Cd1 K1 O2 Rb1 [I4mm], -3% biaxial strain parallel to (001) / r2SCAN / mean atomic volume 22.1 A^3/atom
La2TiZnAs2O2 [P-4m2], -0.75% uniaxial strain along [100] / r2SCAN / mean atomic volume 19.2 A^3/atom